Calculated properties

Calculations on a surface W atom (bonded to 10 W, and to 2 C and O of the adsorbate; 0.1 Å above the adsorbate-free surface's top heavy atom) beside the adsorbed product of the step CCTBA → CO* + C11H10Co2O5* (CCTBA dissociates at its Co-C bond) on adsorbate-free W (110) facet (0.88 nm⁻² coverage) with r²SCAN on r²SCAN+rVV10 geometries (remark: the product may have lower forms) yield a ground-state q_Bader(W) of 0.57 e and a q_Bader(W) with the core hole (hole charge included) of 0.01 e.